## theta-Al2O3 (#12), interstitial Cl atom, lowest-energy structure on the migration pathway
r2SCAN meta-GGA results
remark: a rival form or path lies close; not checked against measurements
lowest of the three principal elastic dipole components, charge +1, Fermi level pinned to the VBM (positive = lattice dilation): 12.3 eV
second-largest principal value of the elastic dipole tensor P_ij at q = +1 with the Fermi level at the valence band edge (positive sign for expansion): 18.2 eV
largest eigenvalue of the defect force-dipole tensor at charge +1, with the Fermi level at the valence band edge (positive when the defect expands the lattice): 39.8 eV

## wurtzite GaN (#186), pair made of a Cd atom occupying a Ga lattice site and a Cd atom occupying a Ga lattice site, charge-state-specific ground-state geometry
r2SCAN meta-GGA results
remark: not checked against measurements
lowest of the three principal elastic dipole components, charge -1, Fermi level pinned to the VBM (positive = lattice dilation): 16.7 eV
second-largest principal value of the elastic dipole tensor P_ij at q = -1 with the Fermi level at the valence band edge (positive sign for expansion): 21.3 eV
largest eigenvalue of the defect force-dipole tensor at charge -1, with the Fermi level at the valence band edge (positive when the defect expands the lattice): 23.2 eV

## monoclinic HfO2 (#14), interstitial Rh atom, charge-state-specific ground-state geometry
r2SCAN meta-GGA results
remark: not checked against measurements
lowest of the three principal elastic dipole components, charge -1, Fermi level pinned to the VBM (positive = lattice dilation): 6.9 eV
second-largest principal value of the elastic dipole tensor P_ij at q = -1 with the Fermi level at the valence band edge (positive sign for expansion): 14.8 eV
largest eigenvalue of the defect force-dipole tensor at charge -1, with the Fermi level at the valence band edge (positive when the defect expands the lattice): 19.1 eV